Crystal, Space group, Theory, Calculated bandgap energy [eV]
Y3Cu4Al2, "Amm2, No. 38", DFT-r2SCAN, 0.0
WSi2N4, "P63/mmc, No. 194", DFT-r2SCAN, 2.1